Formula & Space group & System & Theory & Remark & Result \\
\hline
trigonal Mg$_3$Cd$_3$S$_4$Te$_2$ & P3m1, No. 156 & Sb substituting for Te ($\mathrm{Sb_{Te}}$) (next to 3 Cd and 1 Mg), substitution level 1/8 & HSE & doubtful & calculated widest gap near the Fermi level 0.228 eV; net spin moment of the cell 0.000 μB; largest spin moment on one atom 0.000 μB \\
cubic Cd$_6$SnO$_8$ & Fm$\bar{3}$m, No. 225 & neutral vacant O site ($\mathrm{Vac_{O}}$) (6-fold site), simulation box of 30 atoms & r²SCAN & - & calculated gap between filled and empty levels 0.000 eV \\
wurtzstannite copper zinc germanium sulfide & - & Pt substituting for Cu ($\mathrm{Pt_{Cu}}$), substitution level 1/8 & HISS & - & calculated gap between filled and empty levels 1.525 eV; net spin moment of the cell 1 μB; largest spin moment on one atom 0.479 μB \\
MgVO3 & Cmcm & Na substituting for Mg, 1 in 6 & GGA-PBEsol & - & net spin moment of the cell 5 μB; largest spin moment on one atom 0.668 μB \\
Mg4CdHg5Te10 & C2 & - & PET-MAD-S 1.6 (machine-learned potential) & - & energy of formation -0.60 eV per atom \\
In3GaSe4 & Pm-3m & - & optB88-vdW & doubtful & elastic Debye temperature 214.9 K \\
Nb2Co2GaSb & I-42d & (110) surface, 8.2 Å film & LDA & doubtful: it includes the strain energy of another functional's geometry & surface energy 2.43 J/m² \\
monoclinic RhCo$_4$Pt$_3$ & C2/m, No. 12 & (010) surface plane, 4.0 Å thick film & r²SCAN & - & mean distance to the nearest neighbour 2.453 Å; distance between the film's outermost nuclei 2.656 Å; shortest distance between two atoms 2.250 Å \\